First-principles data

| Compound | Case | Theory | Remark | Interlayer sliding barrier per unit area [meV Å⁻²] | C11 (2D, monolayer) [N/m] | C12 (2D, monolayer) [N/m] |
|---|---|---|---|---|---|---|
| a bilayer of GaSe-type GaInSe2 (Se-In-Ga-Se from the bottom) on GaSe-type GaInSe2 (Se-Ga-In-Se from the bottom) sliding from AbbA BccB to AbbA CaaC stacking | sites lettered from the bottom, anions in capitals | r²SCAN+rVV10 | not checked against measurements | 1.132 | 68.9 | 18.4 |